Simulation summary

| Crystal | Space group | Case | Method | Remark | Result |
|---|---|---|---|---|---|
| platinum telluride PtTe | - | film with its surfaces parallel to the (101) planes, about 14 Å thick, with Se for the outermost Te | HSE06 | - | ionization potential 5.51 eV |
| intermetallic MgAg2Cu | - | film with its surfaces parallel to the (100) planes, about 10 Å thick ({110} on the underlying tetragonal axes) | HSE12s+SOC | - | D(E) averaged from about 0.2 eV below to about 0.2 eV above E_F 0.302 states/eV per atom |
| intermetallic CdBi2 | I4122, No. 98 | In substituting for Cd, 1 in 8 | SOGGA | doubtful: it includes the strain energy of another functional's geometry | energy of substitution -0.07 eV |
| intermetallic La3RhPt2Sn3 | P-62m, No. 189 | (10-10) facet, 13.1 Å film | HSE06 | - | D(E) averaged from about 0.2 eV below to about 0.2 eV above E_F 0.317 states/eV per atom |
| La3NiSi3 | Imm2 | (010) surface, 8.7 Å film | HSE06 | - | D(E) averaged from about 0.2 eV below to about 0.2 eV above E_F 0.755 states/eV per atom |
| intermetallic SrAu4Zn6 | P-6m2, No. 187 | Cd substituting for Au (9-fold site), 25% Cd | MS-B86bl | - | D(E) averaged from about 0.4 eV below to about 0.4 eV above E_F 0.342 states/eV per atom |
| D019 Ti3In | P63/mmc, No. 194 | Cu substituting for In, 25% Cu | PBEsol | - | D(E) averaged from about 0.4 eV below to about 0.4 eV above E_F 1.359 states/eV per atom |
| TiCoNi6 | P4/mmm | - | EAM (force field) | - | cell volume per atom 11.6 Å³ per atom |
| D022 TiAl3 | - | As substituting for Al (site 1 of 2), 1 in 27 | r2SCAN | - | energy of substitution -0.22 eV |
| LiAgAl2Sn2Se8 | Imm2 | - | SevenNet-0 (machine-learned potential) | - | E_form -0.62 eV per atom |
| intermetallic La2YPt2 | P4/mbm, No. 127 | neutral Y-on-Pt antisite defect, 30-atom cell, from the pure elements | SG4 | doubtful: it includes the strain energy of another functional's geometry | E_f 3.18 eV |
| intermetallic AuSn2Bi | R3m, No. 160 | (11-20) facet, 4.3 Å film | MVS | - | workfunction 4.73 eV |